Calculations on RhMgLa(101) (space group Pnma) (top layer Mg, then Rh) with r2SCAN meta-GGA yield an azimuthally averaged tensile surface stress of 0.8 N/m.